crystal & space group & system & method & remark & result \\
\hline
Cd2SnO4(110) surface & C2/m, #12 & 12.5 Å film & DFT-HSE06 & - & mean nearest-neighbor separation 2.074 Å; z_max − z_min of the slab's atomic positions 10.74 Å; shortest interatomic distance d_min 1.975 Å \\
Al2S2Te & C2/m, #12 & - & SevenNet-l3i5+D3(BJ) (machine-learned potential) & - & E_form -0.85 eV per atom \\
Rh2Pt(001) surface & I4/mmm, #139 & 11.5 Å film & HSE12 & doubtful: it includes the strain energy of another functional's geometry & γ_surf 3.02 J/m^2 \\
AlZn7S5Te3 & P1, #1 & middle pair & AM05 & doubtful: it includes the strain energy of another functional's geometry & E_int of the pair (< 0 for attraction) -0.165 eV \\
Ba2BiI(10-10) surface & R-3m, #166 & 13.1 Å film & DFT-r2SCAN & - & electron work function 3.10 eV \\
Ti2InAl(110) surface & P4/mmm, #123 & 8.1 Å film & WC & doubtful: it includes the strain energy of another functional's geometry & γ_surf 1.60 J/m^2 \\
SrNiCuZn & R3m, #160 & Co atom occupying a Ni lattice site, 1 in 8 & DFT-r2SCAN & - & a-axis lattice constant 4.185 Å; c 15.70 Å; ⟨d_NN⟩ (dopant site, 6-fold coordination) 2.450 Å; relative change in volume per atom -0.085 % \\
Y3Sc5S8 & R-3m, #166 & In atom occupying a Sc lattice site (site 1 of 3), 1 in 10 & BEEF-vdW & doubtful: it includes the strain energy of another functional's geometry & substitution energy 2.73 eV \\
AgFeO2 & - & (001) film, about 10 Å thick (on the ordered crystal's own axes) & DFT-r2SCAN & - & average DOS within approximately ±0.2 eV of the Fermi level 0.415 states/eV per atom; near-E_F spin polarization -11.27 %; maximum site-projected spin moment 3.973 μ_B \\
Fe2CoPtB2 & Fmm2 & neutral Co-on-Pt antisite, 36-atom cell & DFT-PBEsol & - & average DOS within approximately ±0.4 eV of the Fermi level 0.828 states/eV per atom; near-E_F spin polarization -39.19 %; M_tot per cell 32.43 μ_B; maximum site-projected spin moment 2.148 μ_B \\
B2 CoSi & - & Mo atom occupying a Co lattice site, 1 in 16 & DFT-PBEsol & - & substitution energy 0.58 eV \\
Cs2PoAt6 & Fm-3m, #225 & - & PET-MAD-S 1.6 (machine-learned potential) & - & bulk modulus 8 GPa \\
Nb4N5 & I4/m & S substituting for N (4-fold site), 1 in 20 & DFT-PBEsol & - & average DOS within approximately ±0.4 eV of the Fermi level 0.323 states/eV per atom \\
NbMo2 & I4/mmm & (001) surface, 19.1 Å film & DFT-HSE06 & - & computed band gap 0.00 eV \\
BaNi3 & R-3m, #166 & - & DFT-r2SCAN & - & a-axis lattice constant 4.085 Å; c 15.94 Å; ρ 6.780 g cm⁻³; mean nearest-neighbor separation 2.492 Å; shortest interatomic distance d_min 2.368 Å \\
Pd2AuAg2In2(100) surface & C2/m, #12 & 4.6 Å film & optPBE-vdW & - & electron work function 4.35 eV \\